Formula; Symmetry; System; Theory; Remark; Result
gas-phase reaction GeH3(vinyl) → GeH3 + vinyl; -; -; PBE0-D3(BJ); not checked against measurements; "reaction enthalpy for bond cleavage at 298 K 347.0 kJ mol⁻¹; entropy of reaction at 298 K and 1 bar 164 J/(mol K)"
gaseous CuHCl⁺; -; singlet, rearranged, cation of: chlorohydridocopper; ωB97X-D3(BJ); -; "harmonic vibrational frequency of mode 1 of 3 (ascending order) 262 1/cm; harmonic vibrational frequency of mode 2 of 3 (ascending order) 548 1/cm; harmonic vibrational frequency of mode 3 of 3 (ascending order) 2920 1/cm"
hexagonal osmium (Os); P6_3/mmc; isolated [10-10] nanowire with a diameter of 0.55 nm, made, 8 atoms per unit cell; PBEsol + non-self-consistent spin-orbit coupling on rescaled r2SCAN geometries; "functionals differ widely on its moments; its moments gain little, and may vanish with more k-points"; DOS at E_F 1.08 states/(eV atom)
a-InGaZnO (In:Ga:Zn = 2:1:2); -; "O atom (bonded to 3 In and 1 Zn; 2.60 Å from the defect) at an O vacancy holding one H (charge -1; as H on metal; the missing O was bonded to 3 In and 1 Ga; nearest metals Ga at 1.6 Å, In at 2.2 Å, In at 2.4 Å, In at 2.5 Å and Ga at 3.4 Å)"; r2SCAN; "such values missed their lab check; a learned potential made the glass; the structure isn't a minimum in HSE06; it may ionize in a larger cell; metals trap two of the electrons, and in HSE06 such forms are almost never as stable as charge +1"; "¹⁷O quadrupole coupling C_Q (eQV_zz/h) -1.61 MHz; EFG tensor asymmetry 0.37"
yttrium–cadmium neutral-atom pair in isolation; -; spin-polarized (unrestricted), lowest state found; scalar-relativistic MP2; unlike r2SCAN's; "excess of α over β electrons at an interatomic distance of 0.8 Å 1; excess of α over β electrons at an interatomic distance of 0.9 Å 1; excess of α over β electrons at an interatomic distance of 1 Å 1; excess of α over β electrons at an interatomic distance of 2.6 Å 1"
amorphous In-Zn-O with In:Zn = 2:1; -; "O atom (bonded to 4 In; 3.44 Å from the defect) at an O vacancy (charge 0; the missing O was bonded to 3 In; nearest metals In at 1.7 Å, In at 1.8 Å, In at 2.8 Å, In at 3.3 Å and In at 3.7 Å)"; HSE06 on r2SCAN geometries; "such values missed their lab check; a learned potential made the glass"; ¹⁷O quadrupole coupling C_Q (eQV_zz/h) -2.26 MHz
Ge(001)–GeO2 interface model 2; -; "Ge atom (bonded to 1 O at 1.83 Å and 3 Ge at 2.46 to 2.64 Å; 2.6 Å from the defect's centre; 0.5 Å into the Ge from the interface) at a Ge dangling bond (backed by two O and one Ge) (charge -1; 1.5 Å into the amorphous GeO2 from the interface) in a stack"; r2SCAN ΔSCF on HSE06 geometries; "atoms' shifts narrowly missed their lab check; one small model of the interface"; germanium 2p core-electron binding energy relative to its average inside the Ge with the defect absent -0.42 eV
Bi_3 on β-Mo2N-structured tetragonal W2N(001), bare surface; -; unreacted adsorbed state; PBEsol; "the same calculation in r2SCAN+rVV10 missed its lab check; the surface is metastable, as it has a lower form"; energy of the heaped or upright form less the flat-lying form 3.50 eV